Q: What does r²SCAN give for the Co-C pair (Co on Cu's site and interstitial C) in Cu in Fm-3m (108-site supercell) (remark: not checked against measurements; the functionals find different magnetic states; a lower filling of the d orbitals may be missing; only an order of magnitude, with no vibrational entropy)?
A: The log₁₀ K_eq for the pairing reaction X + Y ⇌ XY at 100 °C (dilute limit, concentrations normalized per host atom) is 8.3 and the log₁₀ K_eq for the pairing reaction X + Y ⇌ XY at 400 °C (dilute limit, concentrations normalized per host atom) is 4.9.